First-principles data

MgCdZnSe3 (P3m1) by MS2 => directionally averaged hole effective mass (harmonic mean) 0.355 mₑ
As1 O10 P1 Sb2 (C2, #5), uniaxial [001] strain of -2.25%, laterally clamped by revPBE+D3(BJ) => directionally averaged hole effective mass (harmonic mean) 2.626 mₑ
As1 Ga5 P4 (Cm, #8) by AM05 => directionally averaged hole effective mass (harmonic mean) 0.181 mₑ
Ge1 Si3 (P3m1, #156), biaxially strained by -2.4% in the (0001) plane by GLLB-SC => directionally averaged hole effective mass (harmonic mean) 0.239 mₑ
Sr2InVO6 (Fm-3m), on the lattice of Sr2InTaO6 by PBEsol (remark: doubtful) => directionally averaged hole effective mass (harmonic mean) 1.266 mₑ
ScPb2NbO6 (Amm2) by PBEsol => directionally averaged hole effective mass (harmonic mean) 0.573 mₑ
In2Al5BN8 (P3m1) by optB88-vdW => directionally averaged hole effective mass (harmonic mean) 0.740 mₑ
In1 K1 Se2 (P-4m2, #115) by PBEsol (remark: doubtful) => directionally averaged hole effective mass (harmonic mean) 1.591 mₑ
Ba1 F1 N1 Sr1 (R3m, #160) by PBE (remark: doubtful) => directionally averaged hole effective mass (harmonic mean) 3.978 mₑ
cubic LaAlO3 (Pm-3m), +0.8% biaxial strain in the (001) plane by PBEsol (remark: doubtful) => directionally averaged hole effective mass (harmonic mean) 0.882 mₑ
As4 B1 Ga1 In2 (I-4, #82), biaxially strained by +1% in the (100) plane by AM05 => directionally averaged hole effective mass (harmonic mean) 0.083 mₑ
α-Si3N4 (P31c, #159), +2.4% biaxial (10-10) strain at constant perpendicular cell length by PBE (remark: doubtful) => directionally averaged hole effective mass (harmonic mean) 1.473 mₑ
Ga2TeSe (Cm) by optB88-vdW => directionally averaged hole effective mass (harmonic mean) 0.158 mₑ
MgBeZn2S4 (R3m), +2.4% uniaxial strain along [1-100], other dimensions held by PBEsol => directionally averaged hole effective mass (harmonic mean) 0.511 mₑ
Hf3 O8 Sn1 (I-42m, #121) by LDA => directionally averaged hole effective mass (harmonic mean) 1.439 mₑ
B1 Bi2 O6 Sc1 (R3, #146) by PBEsol => directionally averaged hole effective mass (harmonic mean) 1.375 mₑ
Na3V6N11 (P4bm), -1% uniaxial strain along [100] by r2SCAN+D3(BJ) => directionally averaged hole effective mass (harmonic mean) 1.615 mₑ, E(ε) − E(0) 0.295 meV per atom, uniaxial stress (+ tensile, − compressive) -0.698 GPa
Al2 N5 Sc3 (Immm, #71), +3% [100]/[001] shear strain by LDA => directionally averaged hole effective mass (harmonic mean) 0.407 mₑ, E(ε) − E(0) 3.600 meV per atom, shear stress τ 3.900 GPa
pyrochlore Y2Ge2O7 (Fd-3m, #227), uniaxially strained by +1.2% along [111] by LAK (remark: doubtful) => directionally averaged hole effective mass (harmonic mean) 1.643 mₑ
C1 O6 Si2 (C2, #5) by PBE => directionally averaged hole effective mass (harmonic mean) 2.745 mₑ, Hill shear modulus 63.53 GPa, modulus of elasticity (Hill average) 151.1 GPa, ν (Hill average) 0.189, longitudinal sound speed in the polycrystalline material 7.661 km s⁻¹
Cd1 Cl2, two-dimensional crystal by rSCAN (remark: doubtful) => directionally averaged hole effective mass (harmonic mean) 1.123 mₑ
Al1 As1 Ga1 P1 (P3m1, #156), biaxially strained by +0.5% in the (0001) plane by GLLB-SC => directionally averaged hole effective mass (harmonic mean) 0.248 mₑ
Ge1 N4 Si2 (Pm, #6) by LDA => directionally averaged hole effective mass (harmonic mean) 1.075 mₑ
As2 Cl8 S2 Zn3 (C2/m, #12) by PBEsol => directionally averaged hole effective mass (harmonic mean) 2.124 mₑ
O2 Si1 (Cc, #9), uniaxially strained by -2.4% along [010] by r2SCAN => directionally averaged hole effective mass (harmonic mean) 2.427 mₑ, E(ε) − E(0) 1.889 meV per atom, uniaxial stress (+ tensile, − compressive) -1.294 GPa
K1 O6 Sc1 Ti2 (P4/mmm, #123) by PBE => directionally averaged hole effective mass (harmonic mean) 1.455 mₑ
Cl2 Pb1, two-dimensional crystal by PBE => directionally averaged hole effective mass (harmonic mean) 1.859 mₑ
Ge1 O6 Si2 (C2, #5), uniaxially strained by -0.8% along [001] by LDA (remark: doubtful) => directionally averaged hole effective mass (harmonic mean) 3.110 mₑ
WMoTeSe3 (P1) by GLLB-SC => directionally averaged hole effective mass (harmonic mean) 1.113 mₑ
Ga1 In3 S6 (R3, #146), biaxially strained by +3% in the (0001) plane by r2SCAN => directionally averaged hole effective mass (harmonic mean) 0.756 mₑ, E(ε) − E(0) 19.65 meV per atom, ⟨σ∥⟩ (tension positive) 4.722 GPa
Mg1 O5 Zr2 (Cmcm, #63) by PBE (remark: doubtful) => directionally averaged hole effective mass (harmonic mean) 1.202 mₑ
Hf1 O4 Ti1 (Pmc2_1, #26), biaxially strained by -0.75% in the (100) plane by PBEsol => directionally averaged hole effective mass (harmonic mean) 3.947 mₑ, E(ε) − E(0) 0.468 meV per atom, ⟨σ∥⟩ (tension positive) -0.529 GPa